Simulation summary

Selenium-site sulfur (S_Se) in MgZn7Se8 (F-43m, #216) (site 16e of an ordered alloy, neighbours 3×Zn and 1×Mg, ⟨d⟩ = 2.47 Å) was studied in r2SCAN, where its Bader charge of the S atom (defect charge 0) equals -1.14 e.